Simulation summary

When Mg2BeSeTe2 in Imm2 is calculated with DFT (r2SCAN), the ΔEf is -0.9 eV/atom.
When Hf4ZrSTe9 in Cm is calculated with DFT-LDA (remark: doubtful: it includes the strain energy of another functional's geometry), the ΔEf is -0.9 eV/atom.
We ran DFT (PBEsol) on the barium strontium yttrium oxide BaSrY2O5 in P-1 (P-1 site ordering, fraction of unlike pairs = 100%) and found that its ΔEf is -3.2 eV/atom.
When the hafnium zirconium vanadium germanide HfZrV6Ge4 in Amm2 is calculated with hybrid DFT (HSE06) (remark: doubtful: it includes the strain energy of another functional's geometry), the ΔEf is -0.6 eV/atom.